Computed values

Compound	Case	Method	Remark	Result
Zr(NEtMe)4 adsorbed on bare α-quartz SiO2(0001), closed by siloxane bridges	coverage 0.70 per nm², intact	ωB97M-V//r2SCAN+rVV10	not checked against measurements	adsorption energy (negative if bound) -0.88 eV
acetic acid adsorbed on β-Si3N4(0001) with 6.0 OH and 6.0 NH per nm²	coverage 0.67 per nm², intact	RPBE-D3//r2SCAN+rVV10	not checked against measurements; the surface is metastable, as it has a lower form	adsorption energy (negative if bound) -0.64 eV
ZnEt2 adsorbed on Si0.5Ge0.5(100)-(2×1), with one Cl on each dimer atom	coverage 0.82 per nm², intact	r2SCAN+rVV10	not checked against measurements; one random arrangement of the alloy; at best metastable, as a reacted form is lower in r2SCAN+rVV10	adsorption energy (negative if bound) -0.44 eV
CoCp2 adsorbed on Co(0001)	-	rev-vdW-DF2	this method missed its lab check	adsorption energy (negative if bound) -1.41 eV; formation energy (against Co(s), CH4(g) and H2(g)) 10.98 eV